Calculated properties

RPBE on r2SCAN geometries run on hafnium mononitride [Fm-3m], titanium interstitial defect (Ti_i) (remark: not checked against measurements) finished: dissolution energy of Ti, referenced to bulk Ti = 8.84 eV
r2SCAN+rVV10 run on pyridine/Ru(0001), clean surface, non-dissociative adsorption, θ = 0.99 nm⁻² (remark: this method missed its lab check) finished: adsorption energy (negative if bound) = -2.79 eV
unimolecular rate theory on r2SCAN-D4//PBE0-D3(BJ) run on gaseous CH2C(NH2)NH2, p = 10 Pa, p(N2) = 100 Pa (remark: the same calculation in ωB97M-V missed its lab check on main-group rates; faster routes may be missing) finished: decadic logarithm of the maximum total rate coefficient for single-step unimolecular decomposition in s⁻¹ at 100 °C = -30.1, decadic logarithm of the maximum total rate coefficient for single-step unimolecular decomposition in s⁻¹ at 200 °C = -20.1, decadic logarithm of the maximum total rate coefficient for single-step unimolecular decomposition in s⁻¹ at 300 °C = -13.6, decadic logarithm of the maximum total rate coefficient for single-step unimolecular decomposition in s⁻¹ at 400 °C = -9.0, lower-limit temperature for total one-step unimolecular decomposition at 0.01 s⁻¹ = 645 °C
HSE06//r2SCAN+rVV10 run on α-cristobalite SiO2(101) with 4.9 × 10^14 cm⁻² single silanols, after adsorbing 0.6 × 10^14 cm⁻² HCl, 1.63 nm² surface cell finished: E_HOMO of the slab (vs. vacuum level) = -9.00 eV, E_LUMO − E_vac of the slab = -1.35 eV
RPBE + dilute-defect thermodynamics run on Al3Os2 [I4/mmm], aluminum antisite on the osmium site (AlOs) (remark: not checked against measurements) finished: effective defect formation energy in the stoichiometric compound at low temperature = 1.29 eV
r2SCAN+rVV10 run on layered hexagonal phase of GaN containing magnesium at 25% and niobium at 12.5% of the cation sites, constrained to stay flat, relaxed lattice parameters and positions (zero stress), one Ga30Mg12Nb6N48 SQS, no configurational averaging finished: mean atomic charge of Ga from Bader analysis = 1.69 e, mean atomic charge of Nb from Bader analysis = 2.39 e, mean atomic charge of Mg from Bader analysis = 1.71 e, mean atomic charge of N from Bader analysis = -1.78 e
ωB97M(2)//PBE0-D3(BJ) run on gas-phase reaction IrCp(CO)(PMe3) → IrCp(PMe3) + CO (remark: not checked against measurements) finished: bond-breaking enthalpy at 298 K = 315.4 kJ/mol
RPBE//r2SCAN+rVV10 run on m-HfO2(-111) fluorinated to 18.3 F per nm², reaction Hf* + 4 F* + 2 Hacac(g) → Hf vacancy + HfF2(acac)2(g) + 2 HF(g) at a top Hf atom (originally bonded to already come out onto the surface, 6.3 Å from its site, and has 6 F), 1.31 nm² supercell with the surface rebuilt (remark: r2SCAN+rVV10 missed its lab check on which materials etch; the surface has many rebuilt forms, and lower ones may exist; the surface is metastable, as it has a lower form) finished: energy change of the overall reaction per etched atom = 1.22 eV
RPBE run on Ir on Fe(100) in pseudomorphic registry (remark: the same calculation in r2SCAN+rVV10 missed its lab check on wetting) finished: formation energy per atom of monolayer 1 relative to the unstrained bulk metal (negative = wetting) = -0.04 eV, per-atom energy of added monolayer 2 with the unstrained bulk metal as zero = 0.39 eV, per-atom energy of added monolayer 3 with the unstrained bulk metal as zero = -0.04 eV, Δγ = (EML/sub − E_sub − N E_bulk)/A = -0.07 J/m^2, adsorption energy per atom of the first monolayer, free-atom reference (positive = exothermic) = 6.57 eV, burial energy per atom of the first monolayer, below the substrate's top layer = -0.04 eV
HSE06 on r2SCAN geometries run on Ge-substituted ZnO (P63mc, Zn-site dopant fraction 2.78%, dopant concentration 1.2×10²¹ cm⁻³), without spin-orbit coupling, periodic arrangement of neutral dopant atoms, undoped bulk r2SCAN cell dimensions (remark: this method missed its lab check) finished: calculated doping-induced change in the separation of the host-like conduction and valence band edges = -0.363 eV
optB88-vdW//rev-vdW-DF2 run on the reaction SiH3SiH2* → SiH3* + SiH2* on Si-terminated C49-TiSi2(021) (axes a < c < b) (remark: the same calculation in rev-vdW-DF2 missed its lab check) finished: activation energy (Ea) relative to the adsorbed reactant state = 0.59 eV
r2SCAN+rVV10 run on hydroxylated anatase TiO2(001), with 4.7 terminal OH per nm², after adsorbing 1.6 HCl per nm², 1.28 nm² cell finished: initial mean Bader charge of surface Ti later bonded to 1 added Cl = 2.31 e, mean Bader charge of surface Ti bonded to 1 added Cl, after modification = 2.32 e, mean d(Ti–O) of intact back bonds, pre-modification, surface Ti receiving 1 added Cl = 1.906 angstrom, mean Ti–O back-bond length after modification, intact back bonds of surface Ti bonded to 1 added Cl = 1.984 angstrom
r2SCAN+rVV10 run on Mn_Mo defect in a free-standing 2H-MoTe2 monolayer (remark: such values missed their lab check) finished: transition level ε(+/0) measured from the VBM = 0.25 eV, transition level ε(+/0) measured down from the CBM = 0.93 eV, defect level ε(+1/0) with respect to the vacuum level = -4.83 eV, transition level ε(0/-) measured from the VBM = 0.84 eV, transition level ε(0/-) measured down from the CBM = 0.33 eV, defect level ε(0/-1) with respect to the vacuum level = -4.23 eV
DFT (r2SCAN) run on scandium impurity at the CSL Σ5 (210)[001] symmetric tilt boundary in fcc rhodium, Rh substitutional site, 1.8 Å off the boundary plane, 1 solute/0.81 nm² (remark: this method missed its lab check) finished: energy of the segregated solute minus that of the solute on a substitutional site in bulk Rh = -0.54 eV
rev-vdW-DF2 run on the reaction CH3CH2CH* → CH3CH2C* + H* on Si-terminated IrSi(011) (axes b < a < c) (remark: not checked against measurements) finished: ΔrE for separately adsorbed species = 0.54 eV
ωB97M-V/SMD//B3LYP-D4 run on intermediate in the aqueous oxidation of the Si-Ge bond of SiH2(GeH3)-GeH3 (a cluster model of SiGe) by HO2⁻, 3 further explicit waters, etchant at 1 mol/L, multistep oxidation; at this point: adduct finished: Si(central)–Ge(leaving) Wiberg index = 0.91, IAO charge on the central Si atom = 0.61 e, intrinsic atomic orbital (IAO) charge of the departing germanium = 0.15 e, new-bond Si–O Wiberg index = 0.42
ωB97M-V//ωB97X-D3(BJ) run on gaseous TiMeCl2⁻, anion of: dichloro(methyl)titanium finished: spin multiplicity of the ground state = 3
harmonic transition-state theory on rev-vdW-DF2 run on C2H6(a) → C2H5(a) + H(a) on CoSi2(110)-Co/Si (remark: this method missed its lab check on barriers) finished: log10(kf/s⁻¹) at 200 °C = 2.5, log10(kf/s⁻¹) at 300 °C = 4.1, log10(kf/s⁻¹) at 400 °C = 5.2, log10 of the site-normalized backward rate constant in s⁻¹ at unit coverages, 300 °C = 5.8, log10 of the reactive uptake coefficient per gas-surface collision at T = 300 °C = -7.9
DFT (r2SCAN) run on zirconium disilicide [Cmcm], fluorine dopant on a zirconium site (FZr) (remark: a host atom left its site as it relaxed) finished: relaxation volume in a 216-site supercell = -1.6 Å3, distance from the point-defect atom to the closest silicon atom = 1.66 angstrom, distance of the F defect atom from the centre of its site = 0.11 angstrom, Bader net charge of the fluorine atom forming the defect = -0.97 e
DFT (LDA) run on polar Pca2₁ ZrO2 with cation-site fractions of 6.25% Lu and 6.25% Ta, 0 GPa, one Zr28Lu2Ta2O64 quasirandom supercell, spatially uniform +P to −P switching, cross-plane oxygen motion through Pbcm (remark: the same calculation in r2SCAN+rVV10 missed its lab check; real films switch at far lower fields) finished: Ec,int from the path's maximum slope, forward direction = 14.9 MV/cm, intrinsic switching field from the maximum slope of the energy path, backward = 15.1 MV/cm
DFT (r2SCAN) run on beta-silicon nitride [P63/m], vacancy–silicon complex (VN–SiN), charge +2, N position with CN 3 and d(N–Si) = 1.73–1.74 Å, plus N position with CN 3 and d(N–Si) = 1.73 Å (remark: such values missed their lab check) finished: N 1s initial-state CLS (binding-energy scale, perfect-crystal reference) of one atom at a distance of 1.9 Å from the defect centre = 2.91 eV, initial-state N 1s core-level binding-energy shift relative to the perfect crystal (single atom 2.7 Å from the defect center, lower value of the 2 inequivalent sites at that distance) = 0.80 eV, initial-state N 1s core-level shift (CLS, binding-energy scale) from pristine bulk for one atom in the shell 2.7 Å from the defect center, higher in value of the shell's 2 site classes = 1.06 eV, N 1s initial-state CLS (binding-energy scale, perfect-crystal reference) of one atom at a distance of 3.0 Å from the defect centre = 1.00 eV, initial-state N 1s core-level binding energy shift relative to the pristine crystal, averaged over 2 atoms at 3.5 Å from the defect center (lower value of 2 inequivalent site types at that distance) = 0.80 eV, initial-state N 1s core-level shift (CLS, binding-energy scale) from pristine bulk for one atom in the shell 3.5 Å from the defect center, higher in value of the shell's 2 site classes = 1.10 eV
a collision-limit estimate on CCSD(T)//PBE0-D3(BJ) run on gas-phase reaction In(OEt) → In + OEt (remark: not checked against measurements; spin-orbit coupling is treated only roughly) finished: log10 of an upper bound on the high-pressure rate constant in s⁻¹ at 200 °C = -20.8, log10 of an upper bound on the high-pressure rate constant in s⁻¹ at 300 °C = -14.2, log10 of an upper bound on the high-pressure rate constant in s⁻¹ at 400 °C = -9.6
scalar-relativistic PBE0 run on isolated neutral H–Rh atom pair, collision: head-on, energy: CM frame, electronic state: lowest found (remark: not checked against measurements) finished: distance of closest approach at 1000 eV = 0.1904 angstrom, distance of closest approach at 3000 eV = 0.1021 angstrom
BEEF-vdW on rescaled rev-vdW-DF2 geometries run on Ta_Pd defect 3.9 Å below the Pd(100) surface (remark: the same calculation in rev-vdW-DF2 missed its lab check on pure metals) finished: E_sub (Ta replacing Pd, solid Ta and Pd as references) = -2.94 eV
r2SCAN (VASP) run on scandium trialuminide [Pm-3m], W_Al at the (111) APB, with a 1/2[1-10] translation across the fault, measured from the value at its bulk site (remark: not checked against measurements) finished: segregation energy at a site with 8 aluminum and 4 scandium neighbours, 1.1 Å from the fault centre = -0.049 eV, segregation energy at a site with 9 aluminum and 3 scandium neighbours, 1.1 Å from the fault centre = -1.020 eV, segregation energy at a site with 4 scandium and 8 aluminum neighbours, 3.5 Å from the fault centre = 0.125 eV, segregation energy at a site with 4 scandium and 8 aluminum neighbours, 10.6 Å from the fault centre = 0.010 eV
r2SCAN-D4//ωB97X-D3(BJ) run on the gas-phase ion-pair formation e⁻ + Zr(NMe2)4 → Zr(NMe2)3⁺ + NMe2⁻ + e⁻ (remark: not checked against measurements) finished: thermodynamic energy threshold E_thr at 0 K = 8.26 eV
rev-vdW-DF2//r2SCAN+rVV10 run on W(110) (clean surface), reaction [S]* + HfCp2Me2 → Me* + [S]Hf(C5H5)2Me* (HfCp2Me2 = bis(cyclopentadienyl)dimethylhafnium) at a full inhibitor layer of butanethiol (bound by BuSH → C4H9* + S* + ½ H2; 2.7 per nm²), 1.48 nm² supercell (remark: not checked against measurements; from a constrained structure, not a true saddle) finished: energy of the transition state with respect to the separated reactants = 0.91 eV, reaction barrier from the adsorbed state = 1.60 eV
PBE0-D3(BJ) run on gaseous [In(OMe)]2 finished: interatomic distance between the central indium atom and the oxygen atom of the ligand = 2.218 angstrom, intrinsic atomic orbital charge on the central In = 0.48 e, Bader partial charge on the In centre = 0.73 e, interatomic distance between the two central atoms = 3.577 angstrom
HSE06 on r2SCAN+rVV10 geometries run on 180° domain wall on (100) in ferroelectric orthorhombic Pca2_1 ZrO2 with La substituted for Zr at the wall, with the tetragonal pattern reversed and the polar layers in register, charge -1, defect at (0, 0, 0) of the non-polar parent's cell, one defect per 51 Å² of wall (remark: not checked against measurements; uncorrected for its images' field, which can attract the wall) finished: domain-wall binding energy of the defect (positive = bound) = 0.369 eV, magnitude of the energy change of the defect from one domain to the other = 0.001 eV
ωB97M-V//ωB97X-D3(BJ) run on gas-phase dissociation Ru(dmbd)(CO)3⁻ (rearranged) → Ru(CO)3⁻ + dmbd, dmbd: 2,3-dimethylbutadiene (remark: not checked against measurements) finished: 0 K dissociation energy = 1.43 eV
transition-state theory on r2SCAN+rVV10 run on bare TiN(100), reaction [C6H5N]H* + MoF6 → [C6H5N]MoF5* + HF at a full inhibitor layer of aniline (bound by aniline → C6H6N* + ½ H2; 4.5 per nm²), less one molecule per cell,, 1.78 nm² cell, gas at 10 Pa (remark: not checked against measurements; from a constrained structure, not a true saddle; the adsorbed precursor is ionized, so this holds only at about one per cell; the top may be a constrained point on the way into the layer; with estimated vibrations) finished: log10 of the net rate per site in s⁻¹ at 250 °C, ignoring competing reactions = 4.2, log10 of the net rate per site in s⁻¹ at 400 °C, ignoring competing reactions = 4.1, log10 of the net rate per site in s⁻¹ at 550 °C, ignoring competing reactions = 4.1
r2SCAN on r2SCAN+rVV10 geometries run on pristine p(2×2)-reconstructed Si(100) with buckled dimers, surface Si atom (bonded to 3 Si, and to Zr of the adsorbate; 0.2 Å below the adsorbate-free surface's top heavy atom) beside intact adsorbed ZrCp(NMe2)3, coverage 0.85 × 10¹⁴ cm⁻² (remark: partly dissociated, with a bond stretched by over 18%) finished: ground-state q_Bader(Si) = -0.08 e, atoms-in-molecules (AIM) charge on Si with the core vacancy present and its charge counted = -1.33 e